Mg2Zn3Se3TeS (space group Cm)
functional: DFT-r2SCAN
mean distance from Te to its 4 nearest neighbours: 2.679 Å
mean distance from S to its 4 nearest neighbours: 2.404 Å

Zn6Te5S (space group Cm, #8)
functional: r2SCAN+D3(BJ)
mean distance from Te to its 4 nearest neighbours: 2.673 Å
mean distance from S to its 4 nearest neighbours: 2.384 Å

Ag2CdGeTe3Se (space group Cm, #8)
functional: DFT-r2SCAN
mean distance from Te to its 4 nearest neighbours: 2.757 Å
mean distance from Se to its 4 nearest neighbours: 2.603 Å

Ag2HgSiTe2Se2 (space group Pc, #7)
functional: DFT-PBEsol
mean distance from Te to its 4 nearest neighbours: 2.706 Å
mean distance from Se to its 4 nearest neighbours: 2.567 Å

MgCdTeS (space group Pm, #6)
functional: DFT-r2SCAN
mean distance from Te to its 4 nearest neighbours: 2.828 Å
mean distance from S to its 4 nearest neighbours: 2.544 Å

MgCd3TeS3 (space group Cm, #8)
functional: DFT-HSE06
mean distance from Te to its 4 nearest neighbours: 2.780 Å
mean distance from S to its 4 nearest neighbours: 2.544 Å

NbTeSe4 (space group C2/c, #15)
functional: r2SCAN+D3(BJ)
mean distance from Te to its 4 nearest neighbours: 2.740 Å
mean distance from Nb to its 4 nearest neighbours: 2.593 Å

Mg2Cd2TeS3 (space group Pm, #6)
functional: DFT-r2SCAN
mean distance from Te to its 4 nearest neighbours: 2.844 Å
mean distance from S to its 4 nearest neighbours: 2.519 Å